r²SCAN predicts that an oxygen vacancy paired with gallium-site aluminum (V_O–Al_Ga) in monoclinic Ga2O3 (with the Ga site 6-coordinated by O (⟨d⟩ = 2.00 Å) and the O site 4-coordinated by Ga (⟨d⟩ = 2.01 Å), net spin moment 0 μ_B at q = +2, 1 μ_B at q = +1, q = +1 metastable) (remark: one charge is never the lowest (negative U); it has rearranged away from the named sites; the pair isn't bound at some charges; the host also self-traps holes; such energies were too low in their lab check) has a vertical transition energy for radiative hole capture, initial charge state +1 of 2.06 eV.

HSE06 predicts that interstitial hydrogen paired with hafnium-site tungsten (H_i–W_Hf) in ordered Hf0.5Zr0.5O2 (Pc, #7) (spin magnetic moments of 1 and 2 μB in charge states 0 and -1, respectively, metastable in charge state 0) (remark: the host also self-traps holes; such energies were too low in their lab check) has a vertical transition energy for radiative hole capture, initial charge state -1 of 2.84 eV and a vertical optical transition energy for hole ionization at q = 0 of 5.04 eV.

HSE06 gives oxygen-site nitrogen (N_O) in θ-Al2O3 (3-fold Al-coordinated O site, mean distance 1.83 Å, total magnetic moment 0 μB for q = +3 and 1 μB for q = +2) (remark: it has rearranged away from the named sites; the same atoms are lower as another defect; a lower electronic state was found; such energies were too low in their lab check) a classical (Franck-Condon) emission energy for radiative electron capture at charge +3 of 0.95 eV and a vertical optical transition energy for hole ionization at q = +3 of 5.62 eV.

DD-r²SCAN gives As on Ga's site in zinc-blende GaP (F-43m) (net spin 0 μB at charge +2 and 1 μB at charge +1) (remark: the same atoms are lower as another defect; such values missed their lab check) a classical (Franck-Condon) emission energy for radiative electron capture at charge +2 of 1.36 eV, a vertical excitation energy from the defect level to the CBM, initial charge state +1 of 1.85 eV, a vertical transition energy for radiative hole capture, initial charge state +1 of 0.51 eV and a vertical optical transition energy for hole ionization at q = +2 of 0.99 eV.

HSE06 gives a silicon vacancy paired with silicon-site gallium (V_Si–Ga_Si) in 4H-SiC (hh configuration (hexagonal Si site + hexagonal Si site), total magnetic moment 2 μB for q = -1 and 3 μB for q = -2) (remark: the same atoms are lower as another defect; the spin is unsure; may be a broken-symmetry spin state; the pair isn't bound at some charges; such energies were too low in their lab check) a classical (Franck-Condon) emission energy for radiative electron capture at charge -1 of 1.17 eV, a vertical excitation energy from the defect level to the CBM, initial charge state -2 of 1.63 eV, a vertical transition energy for radiative hole capture, initial charge state -2 of 1.51 eV and a vertical optical transition energy for hole ionization at q = -1 of 1.97 eV.

HISS gives a vacancy of O next to interstitial H in monoclinic HfO2 (P21/c) (on the O site with 3 Hf neighbours at a mean 2.08 Å, net spin 1 μB at charge +2 and 0 μB at charge +1, in a metastable form at charge +2) (remark: one charge is never the lowest (negative U); the pair isn't bound at some charges; such values missed their lab check) a classical (Franck-Condon) emission energy for radiative electron capture at charge +2 of 4.58 eV.

HISS predicts that a substitutional technetium atom (Tc_C) in diamond (C) (M_tot = 1 μ_B at q = 0, M_tot = 0 μ_B at q = -1) (remark: such values missed their lab check) has a classical (Franck-Condon) emission energy for radiative electron capture at charge 0 of 2.54 eV, a vertical excitation energy from the defect level to the CBM, initial charge state -1 of 2.59 eV, a vertical transition energy for radiative hole capture, initial charge state -1 of 3.43 eV and a vertical optical transition energy for hole ionization at q = 0 of 3.48 eV.

HISS gives a boron vacancy (V_B) in zinc-blende BN (spin magnetic moments of 2 and 3 μB in charge states +1 and 0, respectively, metastable in charge state +1) (remark: may be a broken-symmetry spin state; such values missed their lab check) a classical (Franck-Condon) emission energy for radiative electron capture at charge +1 of 5.49 eV, a vertical excitation energy from the defect level to the CBM, initial charge state 0 of 6.30 eV, a vertical transition energy for radiative hole capture, initial charge state 0 of 0.35 eV and a vertical optical transition energy for hole ionization at q = +1 of 1.16 eV.

DD-r²SCAN gives an oxygen vacancy paired with silicon-site germanium (V_O–Ge_Si) in low quartz (SiO2) (spin magnetic moments of 1 and 0 μB in charge states +1 and 0, respectively, metastable in charge state +1) (remark: one charge is never the lowest (negative U); such values missed their lab check) a classical (Franck-Condon) emission energy for radiative electron capture at charge +1 of 3.61 eV, a vertical excitation energy from the defect level to the CBM, initial charge state 0 of 9.71 eV, a vertical transition energy for radiative hole capture, initial charge state 0 of 0.87 eV and a vertical optical transition energy for hole ionization at q = +1 of 6.98 eV.

DD-r²SCAN predicts that a gallium vacancy paired with gallium-site zinc (V_Ga–Zn_Ga) in GaAs (M_tot = 2 μ_B at q = 0, M_tot = 1 μ_B at q = -1) (remark: the same atoms are lower as another defect; it has rearranged away from the named sites; such values missed their lab check) has a classical (Franck-Condon) emission energy for radiative electron capture at charge 0 of 0.22 eV and a vertical optical transition energy for hole ionization at q = 0 of 1.13 eV.

HSE06 predicts that interstitial fluorine paired with gallium-site iron (F_i–Fe_Ga) in GaN (spin magnetic moments of 3 and 4 μB in charge states +1 and 0, respectively, metastable in charge state +1) (remark: the same atoms are lower as another defect; the pair isn't bound at some charges; one charge would lose its carrier to a band; such energies were too low in their lab check) has a classical (Franck-Condon) emission energy for radiative electron capture at charge +1 of 2.89 eV and a vertical optical transition energy for hole ionization at q = +1 of 0.32 eV.

HISS gives aluminum-site iron (Fe_Al) in rhombohedral AlLaO3 (M_tot = 5 μ_B at q = 0, M_tot = 4 μ_B at q = -1) (remark: such values missed their lab check) a classical (Franck-Condon) emission energy for radiative electron capture at charge 0 of 1.07 eV, a vertical excitation energy from the defect level to the CBM, initial charge state -1 of 3.25 eV, a vertical transition energy for radiative hole capture, initial charge state -1 of 2.90 eV and a vertical optical transition energy for hole ionization at q = 0 of 5.09 eV.